{"compound": "Ni2SbTe2", "space_group": "P63/mmc", "method": "r²SCAN+rVV10", "rms atomic displacement of nickel per Cartesian direction at 0 K [Å]": 0.043, "rms atomic displacement of antimony per Cartesian direction at 0 K [Å]": 0.036, "rms atomic displacement of tellurium per Cartesian direction at 0 K [Å]": 0.037}
{"compound": "Cu2MnSiSe4", "space_group": "Pmn21", "method": "r2SCAN", "rms atomic displacement of copper per Cartesian direction at 0 K [Å]": 0.054, "rms atomic displacement of manganese per Cartesian direction at 0 K [Å]": 0.052, "rms atomic displacement of silicon per Cartesian direction at 0 K [Å]": 0.049, "rms atomic displacement of selenium per Cartesian direction at 0 K [Å]": 0.043}
{"compound": "Ba3MnTi2O9", "space_group": "P6_3mc, #186", "method": "r²SCAN+U", "rms atomic displacement of barium per Cartesian direction at 0 K [Å]": 0.035, "rms atomic displacement of manganese per Cartesian direction at 0 K [Å]": 0.036, "rms atomic displacement of titanium per Cartesian direction at 0 K [Å]": 0.037, "rms atomic displacement of oxygen per Cartesian direction at 0 K [Å]": 0.056}
{"compound": "ZrSe3", "space_group": "P2_1/m, #11", "method": "r²SCAN+rVV10", "rms atomic displacement of zirconium per Cartesian direction at 0 K [Å]": 0.037, "rms atomic displacement of selenium per Cartesian direction at 0 K [Å]": 0.044}
{"compound": "BaAg6O4", "space_group": "Pnna, #52", "method": "r2SCAN", "rms atomic displacement of silver per Cartesian direction at 0 K [Å]": 0.050, "rms atomic displacement of barium per Cartesian direction at 0 K [Å]": 0.040, "rms atomic displacement of oxygen per Cartesian direction at 0 K [Å]": 0.064}
{"compound": "LaAuOS", "space_group": "Cmme, #67", "method": "r2SCAN", "rms atomic displacement of lanthanum per Cartesian direction at 0 K [Å]": 0.034, "rms atomic displacement of gold per Cartesian direction at 0 K [Å]": 0.037, "rms atomic displacement of oxygen per Cartesian direction at 0 K [Å]": 0.058, "rms atomic displacement of sulfur per Cartesian direction at 0 K [Å]": 0.054}
{"compound": "Hf(CN2)2", "space_group": "Pbcn", "method": "r2SCAN", "rms atomic displacement of hafnium per Cartesian direction at 0 K [Å]": 0.031, "rms atomic displacement of carbon per Cartesian direction at 0 K [Å]": 0.061, "rms atomic displacement of nitrogen per Cartesian direction at 0 K [Å]": 0.067}
{"compound": "angelellite (Fe4O3(AsO4)2)", "method": "r²SCAN+U", "rms atomic displacement of iron per Cartesian direction at 0 K [Å]": 0.040, "rms atomic displacement of arsenic per Cartesian direction at 0 K [Å]": 0.034, "rms atomic displacement of oxygen per Cartesian direction at 0 K [Å]": 0.056}
{"compound": "Ca12Be17O29", "space_group": "F-43m, #216", "method": "r2SCAN", "rms atomic displacement of calcium per Cartesian direction at 0 K [Å]": 0.045, "rms atomic displacement of beryllium per Cartesian direction at 0 K [Å]": 0.060, "rms atomic displacement of oxygen per Cartesian direction at 0 K [Å]": 0.054}
{"compound": "MnTaWO6", "space_group": "P42nm", "method": "r²SCAN+U", "rms atomic displacement of manganese per Cartesian direction at 0 K [Å]": 0.043, "rms atomic displacement of tantalum per Cartesian direction at 0 K [Å]": 0.028, "rms atomic displacement of tungsten per Cartesian direction at 0 K [Å]": 0.027, "rms atomic displacement of oxygen per Cartesian direction at 0 K [Å]": 0.055}
{"compound": "Ti2AlC MAX phase", "method": "r2SCAN", "rms atomic displacement of titanium per Cartesian direction at 0 K [Å]": 0.037, "rms atomic displacement of aluminum per Cartesian direction at 0 K [Å]": 0.055, "rms atomic displacement of carbon per Cartesian direction at 0 K [Å]": 0.051}
{"compound": "ZnNiP2O7", "space_group": "P-1, #2", "method": "r²SCAN+U", "rms atomic displacement of zinc per Cartesian direction at 0 K [Å]": 0.044, "rms atomic displacement of nickel per Cartesian direction at 0 K [Å]": 0.041, "rms atomic displacement of phosphorus per Cartesian direction at 0 K [Å]": 0.039, "rms atomic displacement of oxygen per Cartesian direction at 0 K [Å]": 0.055}
{"compound": "Ba2Sr(BO3)2", "space_group": "C2/m, #12", "method": "r2SCAN", "rms atomic displacement of barium per Cartesian direction at 0 K [Å]": 0.038, "rms atomic displacement of strontium per Cartesian direction at 0 K [Å]": 0.039, "rms atomic displacement of boron per Cartesian direction at 0 K [Å]": 0.054, "rms atomic displacement of oxygen per Cartesian direction at 0 K [Å]": 0.064}
{"compound": "Ba3LaInSe6", "space_group": "R-3c", "method": "r²SCAN+rVV10", "rms atomic displacement of barium per Cartesian direction at 0 K [Å]": 0.041, "rms atomic displacement of lanthanum per Cartesian direction at 0 K [Å]": 0.037, "rms atomic displacement of indium per Cartesian direction at 0 K [Å]": 0.040, "rms atomic displacement of selenium per Cartesian direction at 0 K [Å]": 0.045}
{"compound": "MgP2", "space_group": "Cmce, #64", "method": "r2SCAN", "rms atomic displacement of magnesium per Cartesian direction at 0 K [Å]": 0.062, "rms atomic displacement of phosphorus per Cartesian direction at 0 K [Å]": 0.051}
{"compound": "GdRuO4", "space_group": "P-1", "method": "r2SCAN", "rms atomic displacement of gadolinium per Cartesian direction at 0 K [Å]": 0.032, "rms atomic displacement of ruthenium per Cartesian direction at 0 K [Å]": 0.030, "rms atomic displacement of oxygen per Cartesian direction at 0 K [Å]": 0.056}
{"compound": "mu-Nb7Co6", "method": "r2SCAN", "rms atomic displacement of niobium per Cartesian direction at 0 K [Å]": 0.036, "rms atomic displacement of cobalt per Cartesian direction at 0 K [Å]": 0.040}
{"compound": "MgPdF6", "space_group": "P-31c, #163", "method": "r2SCAN", "rms atomic displacement of magnesium per Cartesian direction at 0 K [Å]": 0.052, "rms atomic displacement of palladium per Cartesian direction at 0 K [Å]": 0.033, "rms atomic displacement of fluorine per Cartesian direction at 0 K [Å]": 0.061}
{"compound": "BaPtH4", "space_group": "Immm", "method": "r2SCAN", "rms atomic displacement of barium per Cartesian direction at 0 K [Å]": 0.042, "rms atomic displacement of platinum per Cartesian direction at 0 K [Å]": 0.037, "rms atomic displacement of hydrogen per Cartesian direction at 0 K [Å]": 0.146}
{"compound": "RbYTe2", "space_group": "P6_3/mmc, #194", "method": "r²SCAN+rVV10", "rms atomic displacement of rubidium per Cartesian direction at 0 K [Å]": 0.053, "rms atomic displacement of yttrium per Cartesian direction at 0 K [Å]": 0.043, "rms atomic displacement of tellurium per Cartesian direction at 0 K [Å]": 0.040}
{"compound": "CeMgNi4", "space_group": "F-43m", "method": "r2SCAN", "rms atomic displacement of cerium per Cartesian direction at 0 K [Å]": 0.035, "rms atomic displacement of magnesium per Cartesian direction at 0 K [Å]": 0.058, "rms atomic displacement of nickel per Cartesian direction at 0 K [Å]": 0.043}
{"compound": "spinel AgInCr4S8", "method": "r2SCAN", "rms atomic displacement of silver per Cartesian direction at 0 K [Å]": 0.044, "rms atomic displacement of indium per Cartesian direction at 0 K [Å]": 0.038, "rms atomic displacement of chromium per Cartesian direction at 0 K [Å]": 0.042, "rms atomic displacement of sulfur per Cartesian direction at 0 K [Å]": 0.048}
{"compound": "Sr4RhO6", "space_group": "R-3c, #167", "method": "r2SCAN", "rms atomic displacement of strontium per Cartesian direction at 0 K [Å]": 0.039, "rms atomic displacement of rhodium per Cartesian direction at 0 K [Å]": 0.030, "rms atomic displacement of oxygen per Cartesian direction at 0 K [Å]": 0.058}
{"compound": "beta-CrPO4", "method": "r²SCAN+U", "rms atomic displacement of chromium per Cartesian direction at 0 K [Å]": 0.036, "rms atomic displacement of phosphorus per Cartesian direction at 0 K [Å]": 0.037, "rms atomic displacement of oxygen per Cartesian direction at 0 K [Å]": 0.052}